DFT results

## strontium magnesium oxide SrMg₂O₃ (Immm, No. 71), (010) face, slab thickness = 8.3 Å
MVS results
EA: 1.05 eV

## Ti-Mo-Sn compound TiMoSn (I4/mmm, No. 139), (110) face, slab thickness = 4.4 Å
DFT-r2SCAN results
⟨dNN⟩: 2.679 Å
film thickness (nucleus to nucleus): 2.258 Å
separation of the closest pair of atoms: 2.503 Å

## AgCoCl3, neutral Ag vacancy in a sheet, 20-atom cell
DFT-PBEsol results
remark: not the ground state
total spin magnetic moment of the cell: 13 Bohr magnetons
max. atomic spin moment ms: 2.446 Bohr magnetons

## InGa2B2Sb5 (R3m), (11-20) surface, 4.1 Å film
DFT-r2SCAN results
EA: 3.95 eV

## (010) Ba₂CN₂I₂ surface (C2/m, No. 12), slab thickness = 11.9 Å
r²SCAN+SOC results
remark: doubtful: it includes the strain energy of another functional's geometry
specific surface energy: 0.28 J m⁻²

## (010) Sc₄CP₂ surface (Pbam, No. 55), slab thickness = 10.3 Å
MACE-MPA-0 (machine-learned potential) results
specific surface energy: 1.55 J m⁻²

## Te2As2S (R-3m), sheet, 2 layers
DFT (LDA) results
EA: 4.14 eV

## gadolinium platinum silicide GdPtSi (I4₁md, No. 109), (110) face, slab thickness = 7.2 Å
DFT-r2SCAN results
work function: 3.85 eV